compound  case  theory  remark  initial-state In 1s core-level binding energy shift relative to the In average in the defect-free film [eV]  initial-state contribution to the In 1s binding energy shift, referenced to the same atom with no defect present [eV]
amorphous 5:1:3 indium-gallium-zinc oxide  In atom (bonded to 5 O; to 6 O without the defect; 1.85 Å from the defect) at an O vacancy (charge 0; the missing O was bonded to 4 In; nearest metals In at 1.8 Å, In at 1.9 Å, In at 1.9 Å, In at 3.6 Å and In at 3.7 Å)  r2SCAN meta-GGA  not checked against measurements; a learned potential made the glass; with the core hole its sign may differ  0.24  0.69
a-InGaO (In:Ga = 2:1)  In atom (with a share of the trapped electrons; neighbours O at 2.16, 2.17, 2.20 and 2.64 Å; nearest metal In at 2.83 Å; 4.54 Å from the defect) at interstitial H (charge -1; as a hydroxyl; nearest metals Ga at 2.5 Å, In at 2.6 Å, In at 2.7 Å, Ga at 2.8 Å and In at 3.5 Å)  r2SCAN meta-GGA  not checked against measurements; a learned potential made the glass; it may ionize in a larger cell; metals trap two of the electrons, and in HSE06 such forms are almost never as stable as charge +1; without the cell's charged background, about 0.2 eV higher per unit of positive charge; with the core hole its sign may differ  0.15  -0.42
amorphous 3:1:1 indium-gallium-zinc oxide  In atom (bonded to 5 O; 3.17 Å from the defect) at interstitial H (charge -1; as H on metal; nearest metals In at 1.7 Å, Ga at 2.4 Å, Ga at 2.9 Å, In at 2.9 Å and In at 3.2 Å)  r2SCAN meta-GGA  not checked against measurements; a learned potential made the glass; usually not the lowest form at this charge; without the cell's charged background, about 0.2 eV higher per unit of positive charge; with the core hole its sign may differ  0.06  0.02
a-In₂O₃  In atom (bonded to 6 O; 3.02 Å from the defect) at interstitial H (charge -1; as a hydroxyl; nearest metals In at 2.5 Å, In at 2.6 Å, In at 2.8 Å, In at 2.8 Å and In at 3.0 Å)  r2SCAN meta-GGA  not checked against measurements; a learned potential made the glass; it may ionize in a larger cell; metals trap two of the electrons, and in HSE06 such forms are almost never as stable as charge +1; includes a lasting rearrangement of the glass; without the cell's charged background, about 0.2 eV higher per unit of positive charge; with the core hole its sign may differ  0.03  0.02